the aqueous cleavage of the Si-Si bond of Si(SiH3)2F-SiH3 (a cluster model of silicon) by HF with H3O⁺, 3 further explicit waters, etchant at 1 mol/L, its parts already together, associative path; ωB97M-V/SMD//B3LYP-D4 (remark: this method missed its lab check; in ωB97M-V/SMD it lies below a neighboring minimum, so is no barrier from that side); ΔG‡(TS1) relative to separated reactants (Si–F formation + 2 H transfers, 25 °C): 53.4 kJ mol⁻¹
fluorinated (-111) face of monoclinic-phase HfO2 carrying 18.3 fluorine atoms per square nanometer, Cl atom (in a molecule with no bond to the surface; bonded to 2 F) of intact adsorbed ClF3, coverage = 0.76/nm2; r2SCAN+rVV10 (remark: the surface is metastable, as it has a lower form; partly dissociated, with a bond stretched by over 18%; a bond of the surface opens); smallest bond length d(Cl–F): 1.60 Å; maximum Cl–F bond length: 1.63 Å; height along the surface normal, measured from the adsorbate-free slab's topmost heavy atom: 1.2 Å
bixbyite In2O3 (space group Ia-3), N on O's site next to Ti on In's site, charge +3, spin 1/2, on the In site with 6 O at a mean 2.19 Å, about C1 symmetry, nucleus: O with 1 N at 1.34 Å and 1 Ti at 1.98 Å, 1.34 Å from the atom with the most spin; HSE; local p-channel spin population (PAW-sphere projection): 0.219 electrons
α-cristobalite SiO2(101) with 4.9 single silanols per nm², reaction Ge-O-H* + SiCl4 → Ge-O-SiCl3* + HCl (next cycle's ligand exchange; following O-H* + GeCl4 → O-GeCl3* + HCl and then O-GeCl3* + H2O → O-GeCl2(OH)* + HCl and then O-GeCl2(OH)* + H2O → O-GeCl(OH)2* + HCl and then O-GeCl(OH)2* + H2O → O-Ge(OH)3* + HCl; the grafted Ge is bonded to one O of the surface), 1.63 nm² cell; HSE06-D3(BJ)//r2SCAN+rVV10 with a CCSD(T) cluster correction (remark: r2SCAN+rVV10 missed its lab check on barriers; a lower path may exist); forward barrier from the adsorbed state: 0.93 eV; transition-state energy relative to the separated reactants: 0.45 eV; reverse barrier height measured from the adsorbed product state: 1.30 eV; effective activation barrier E_eff (maximum height of any state above any preceding state, desorption included): 0.93 eV
elementary step N2H4* → 2NH2* on the Rh(100) surface; harmonic transition-state theory on rev-vdW-DF2 (remark: this method missed its lab check on barriers); log10(k1/s⁻¹), forward step, T = 200 °C: 9.9; log10(k1/s⁻¹), forward step, T = 300 °C: 10.6; log10(k1/s⁻¹), forward step, T = 400 °C: 11.0; lg(k_rev/s⁻¹) at 300 °C, site-normalised, unit coverages: -6.2; log₁₀ of the surface reaction probability per collision from the gas phase at 300 °C: 0.0
silicon (110) passivated with hydrogen except at the sites involved, reaction Ge2H5* + H* → GeH2* + GeH4(g) (elimination from an adsorbed fragment; the group's GeH3 leaves with the other site's H, and its Ge atom bonds to that site) at two bonded surface atoms (Si-Ge2H5 and Si-H), periodic cell with a 1.25 nm² cross section; HSE06-D3(BJ)//r2SCAN+rVV10 with a CCSD(T) cluster correction (remark: not checked against measurements); reaction energy to the separated products: 1.98 eV; ΔE_rxn to the adsorbed products, prior to product desorption: 1.78 eV; energy cost of releasing the product molecule from the surface into the gas phase: 0.20 eV
hydroxylated beta-Ga2O3 (010) surface with 5.8 terminal and 5.8 bridging OH groups per square nanometre, reaction O-H* + GaBr3 → O-GaBr2* + HBr (first ligand exchange), 1.37 nm² slab cell; transition-state theory on r2SCAN+rVV10 (remark: this method missed its lab check on barriers; a lower path may exist; the products lie above the transition state; the saddle may be that of another motion); log10[k(100 °C)/s⁻¹], starting from an intermediate: 3.4; log10[k(200 °C)/s⁻¹], starting from an intermediate: 5.6; log10[k(300 °C)/s⁻¹], starting from an intermediate: 7.1; log10[k(400 °C)/s⁻¹], starting from an intermediate: 8.2
HfSiO4 (space group I41/amd), Y on Hf's site next to interstitial H, in its lowest form at each charge; HSE (remark: not checked against measurements); lowest eigenvalue of the elastic dipole tensor in charge state 0 (positive for lattice expansion): 11.4 eV; median of the three elastic dipole tensor eigenvalues for the defect with charge 0 (positive when the crystal tends to expand): 14.4 eV; maximum eigenvalue of the elastic dipole tensor Pij for q = 0 (positive = expansive): 16.3 eV
(111) BaF2 surface, reaction BaI* + F* + SiI4(g) → BaI2* + SiFI3(g) at a top Ba atom (originally bonded to 7 F), lateral cell area of 1.48 nm²; rev-vdW-DF2//r2SCAN+rVV10 (remark: not checked against measurements; a state may be metastable); reaction energy of ligand uptake: -0.56 eV
homogeneous gas reaction in which HfI4 and Zn(C2H5)2 swap ligands to yield Hf(C2H5)I3 and Zn(C2H5)I; ωB97X-D3(BJ); new Hf–C bond length in the first product: 2.15 Å; Hf–C Mayer bond order in the first product (new bond): 1.07; Hirshfeld partial charge on the Hf atom of the first product: 0.46 e; length of the newly formed Zn–I bond in the second product: 2.42 Å; MBO of the newly formed Zn–I bond in product 2: 1.10; q_Hirshfeld(Zn) in product 2: 0.45 e
Si0.5Ge0.5(100) with OH on the Si atom and H on the Ge atom of every dimer, alternating sides along the row, band of the umbrella of CH3 bonded to N (6 modes per cell) at the reacting site after the step O-H* + Hf(NMe2)4 → O-Hf(NMe2)3* + HNMe2, lateral cell size 1.2 nm²; r2SCAN+rVV10 (remark: not checked against measurements; one random arrangement of the alloy; the product may have lower forms); absolute IR intensity A per cell (E-field perpendicular to the surface): 2.5 km/mol
beta-Si3N4, complex formed by interstitial O and interstitial O (O_i–O_i), total spin moment of 0 μB in the 0 charge state and 1 μB in the -1 charge state, with a metastable structure in the -1 charge state; r2SCAN + one-dimensional multiphonon theory with HSE06 coupling (remark: a lower electronic state was found; near or past the s-wave limit, so it only shows fast capture; depends on where the coupling is taken; such values missed their lab check badly, and real capture can be far faster); hole capture cross section by direct multiphonon emission at 300 K for the defect in charge state -1: 2.6e-13 cm²
surface reaction cyclo[CH(SiH2)CHCHCHCH]* → (Cp)* + SiH2* over the (110) surface of tetragonal MoSi2, Mo/Si-terminated; rev-vdW-DF2 (remark: not checked against measurements); surface reaction energy ΔE, each adsorbate in its own cell: 0.12 eV
RuAl (space group No. 221), vacancy-mediated Sb diffusion, starting from an Sb_Ru–V_Ru pair, whose minimum-energy arrangement puts Sb on the Al sublattice; optB86b-vdW on r2SCAN geometries (remark: not checked against measurements; an upper bound; activation energies built on it missed their lab check); migration energy for three-dimensional diffusion: 2.76 eV; energy of the highest solute–vacancy exchange transition state above the lowest-energy solute–vacancy pair: 1.74 eV
InP, Ga dopant on a P site (Ga_P), charge-state-specific ground-state geometry; r²SCAN; minimum eigenvalue of the elastic dipole tensor P(q = -1), electron chemical potential at the VBM (positive for a defect that expands the host): 1.3 eV; intermediate principal value of the force dipole tensor (elastic dipole, positive for dilation of the crystal) in the -1 charge state, EF at the valence band top: 4.8 eV; largest elastic dipole eigenvalue at charge -1, Fermi energy at the valence-band maximum (positive if the lattice expands): 4.8 eV
zinc-blende AlAs (space group F-43m), O on As's site next to Si on Al's site, in its lowest form at each charge; HSE (remark: the pair may not be bound; not checked against measurements); thermodynamic transition level ε(+2/+1) relative to the valence band maximum at a hydrostatic volumetric strain of -1.5%: 0.203 eV; thermodynamic transition level ε(+2/+1) relative to the valence band maximum at a hydrostatic volumetric strain of +1.5%: 0.449 eV; (+2/+1) transition level above the valence band maximum under -2% biaxial (001) in-plane strain, for the lowest-energy orientation: 0.237 eV; (+2/+1) transition level above the valence band maximum under +2% biaxial (001) in-plane strain, for the lowest-energy orientation: 0.453 eV; CTL (+2/+1) from the valence band edge at -1% strain, [110] uniaxial loading, most favourable orientation: 0.255 eV; CTL (+2/+1) from the valence band edge at +1% strain, [110] uniaxial loading, most favourable orientation: 0.306 eV